Simulation summary

Fr5HF4 in I4/m, (001) surface, 6.1 Å slab / HSE06 / surface energy 0.08 J/m2
TaPt intermetallic in P4/nmm, (110) surface, 14.2 Å slab / PBEsol / surface energy 2.24 J/m2
MoIr3 in P63/mmc, (10-10) surface, 14.2 Å film / HSE06 (remark: doubtful: it includes the strain energy of another functional's geometry) / surface energy 3.24 J/m2
platinum nickel boride PtNi2B in Cmcm, (010) surface, 8.3 Å slab / MS0 (remark: doubtful: it includes the strain energy of another functional's geometry) / surface energy 2.11 J/m2
potassium lithium thorium sulfide K2Li2ThS4 in C2/m, (010) surface, 8.2 Å slab / r2SCAN / surface energy 0.78 J/m2
scandium oxide Sc2O in P-3m1, (11-20) surface, 8.0 Å slab / vdW-DF3-opt1 (remark: doubtful: it includes the strain energy of another functional's geometry) / surface energy 1.43 J/m2
Rh5Cu intermetallic in C2/m, (110) surface, 13.6 Å slab / PBEsol / surface energy 2.81 J/m2
Ba2CuP2O8 in C2/m, (001) surface, 13.2 Å film / r2SCAN (remark: not the ground state) / surface energy 0.37 J/m2
TaNb2Mo3 intermetallic in P4/mmm, (101) surface, 12.1 Å slab / r2SCAN / surface energy 3.18 J/m2
HgZn2S2Se in P3m1, (11-20) surface, 6.0 Å slab / LDA (remark: doubtful: it includes the strain energy of another functional's geometry) / surface energy 0.56 J/m2
Ti2Nb2CN3 in P4/mmm, (110) surface, 10.8 Å film / SOGGA (remark: doubtful: it includes the strain energy of another functional's geometry) / surface energy 1.59 J/m2
chromium tungsten nitride CrWN2 in R3m, (11-20) surface, 8.5 Å slab / BEEF-vdW (remark: not the ground state; doubtful: it includes the strain energy of another functional's geometry) / surface energy 2.03 J/m2
beryllium thallium chloride BeTlCl3 in C2/m, (001) surface, 10.5 Å slab / PET-OMat-S (machine-learned potential) / surface energy 0.02 J/m2
Ta4Cr in I4/m, (100) surface, 10.8 Å film / SevenNet-l3i5 (machine-learned potential) / surface energy 2.41 J/m2
Hf4NiAl intermetallic in P4/mcc, (101) surface, 8.1 Å slab / HSE06 (remark: doubtful: it includes the strain energy of another functional's geometry) / surface energy 1.86 J/m2
Sc5Co4Cu intermetallic in P4/mmm, (110) surface, 8.7 Å slab / LDA (remark: doubtful: it includes the strain energy of another functional's geometry) / surface energy 1.86 J/m2
CaY2Se4 in Imma, (110) surface, 8.7 Å film / PET-OMAD-S (machine-learned potential) / surface energy 0.43 J/m2
niobium boride Nb3B4 in Immm, (010) surface, 8.2 Å slab / BEEF-vdW (remark: doubtful: it includes the strain energy of another functional's geometry) / surface energy 3.84 J/m2
IrCo2Ag intermetallic in R-3m, (11-20) surface, 4.0 Å slab / PET-OMat-S (machine-learned potential) / surface energy 1.88 J/m2
magnesium mercury sulfide MgHgS2 in Cm, (010) surface, 10.3 Å slab / SCAN+rVV10 (remark: doubtful: it includes the strain energy of another functional's geometry) / surface energy 0.54 J/m2
zirconium indium carbide Zr3InC in C2/m, (110) surface, 8.4 Å slab / HSE06 (remark: doubtful: it includes the strain energy of another functional's geometry) / surface energy 1.84 J/m2
Zr6C2N in P4_2/mnm, (001) surface, 10.0 Å slab / r2SCAN / surface energy 2.59 J/m2
RhPd5 in P4/mmm, (101) surface, 10.6 Å film / LDA (remark: doubtful: it includes the strain energy of another functional's geometry) / surface energy 2.28 J/m2
sodium rhodium selenide NaRhSe2 in R-3m, (11-20) surface, 7.6 Å slab / PBEsol / surface energy 0.87 J/m2